Calculated properties

Task: estimate the rev-vdW-DF2 result for the reaction Si2H6* → SiH3SiH2* + H* on Ru(10-15) precovered with 2.4 Me-amd per nm² (1.69 nm² cell, Me-amd: N,N'-dimethylacetamidinate) (remark: this method missed its lab check on clean surfaces' barriers; any barrier to entering the layer is left out).
Answer: energy of the transition state relative to the gas-phase reactant -3.96 eV

Task: estimate the RPBE//rev-vdW-DF2 result for the cleavage of CH3CH(CH3)OH* into CH3CH(CH3)O* and H* on the (111) face of rhodium predosed with 2.5 Me-amd per square nanometre (1.57 nm² cell, Me-amd: N,N'-dimethylacetamidinate) (remark: any barrier to entering the layer is left out).
Answer: energy of the transition state relative to the gas-phase reactant 1.63 eV

Task: estimate the RPBE//rev-vdW-DF2 result for H loss from Si3H8* to give SiH3SiH2SiH2* and H* on the Si-terminated (112) facet of tetragonal-phase WSi2 already carrying 6.4 Br adatoms per nm² (1.24 nm² surface supercell) (remark: the layer has a lower arrangement that the search missed; the surface itself rearranges; the layer rearranges into a higher form than its reference, and a lower one may exist; the saddle is mainly another motion than the bond's breaking).
Answer: energy of the transition state relative to the gas-phase reactant 2.32 eV

Q: What does RPBE//rev-vdW-DF2 give for the reaction Ni(EtCp)2* → Ni(EtCp)* + (EtCp)* on Ni(111) (remark: only an estimate, as no saddle converged)?
A: The energy of the transition state relative to the gas-phase reactant is 1.15 eV.